Computed values

formula & space group & system & method & remark & result \\
\hline
BaY2O4 (barium yttrium oxide) & Fd-3m & - & r2SCAN+D3(BJ)-ATM & - & directionally averaged hole effective mass (harmonic mean) 1.424 m_0 \\
BiAgSr & I41md & - & HSE06 hybrid DFT & - & enthalpy of formation -0.6 eV per atom \\
SnCoMn2 & F-43m & -2% biaxial strain in the (111) plane & DFT (PBEsol) & doubtful & density of states N(E) averaged over approximately E_F ± 0.2 eV 0.993 states/eV per atom; Fermi-surface average of v_F 1.060 10⁵ m/s; spin polarization around the Fermi energy 88.77 %; maximum site-projected spin moment 2.862 μ_B; strain energy E_s 10.88 meV/atom; mean in-plane stress σ_∥ (positive = tensile) -7.230 GPa \\
CaCl2 (calcium chloride) & P42/mnm & - & r2SCAN meta-GGA & - & total energy with respect to the Pnnm structure 0.930 meV/atom \\
InRbF2Cl2 & P4/mmm & on the lattice of CsInF2Cl2 & HSE06+BSE & - & 50th-percentile optical transition energy 8.615 eV \\
In4GaAs5 & I-4 & - & PET-OMat-S (machine-learned potential) & - & enthalpy of formation -0.2 eV per atom \\
AuNb2Ta2 & C2/m & - & HSE06 hybrid DFT & - & V/N 18 Å3/atom \\
TiCu2Te3 & Imm2 & - & r2SCAN meta-GGA & doubtful & electron effective mass 0.79 m_0 \\
Ni3O4 & Cmmm & - & r2SCAN meta-GGA & not the ground state; doubtful & unit-cell parameter a 5.848 Å; b lattice parameter 7.870 Å; lattice constant c 2.855 Å; density ρ 6.067 g/cc; mean nearest-neighbour distance 1.906 Å; average distance between Ni and its 6 nearest neighbours 1.977 Å \\
HgLaCsBr6 & P312 & at 1 GPa & HSE06 hybrid DFT & - & V/N 40 Å3/atom \\
AgCs5Cl4 & I4/mmm & - & r2SCAN meta-GGA & without LO-TO splitting & highest Γ-point phonon frequency 135 cm-1 \\
GaAlZnO4 & Imma & - & DFT (PBEsol) & - & ε(0) 10 \\